Computed values

Mn2ZrNbO8 (Cmmm) by r²SCAN+U -> elastic stiffness constant C44 113 GPa, elastic stiffness constant C55 66.7 GPa, elastic stiffness constant C66 42.2 GPa
CrNO (C2/m) by r²SCAN -> elastic stiffness constant C44 195 GPa, elastic stiffness constant C55 228 GPa, elastic stiffness constant C66 162 GPa, elastic stiffness constant C15 64.7 GPa, elastic stiffness constant C25 15.7 GPa, elastic stiffness constant C35 6.1 GPa